Computed values

TiMgLi2S4 [I-4]
functional: PET-MAD-S 1.6 (machine-learned potential)
volume per atom: 21.5 A^3/atom

PuO [R-3m]
functional: PBEsol
remark: doubtful
near-Fermi-level density of states (DOS, window half-width ≈ 0.4 eV): 1.660 states/eV per atom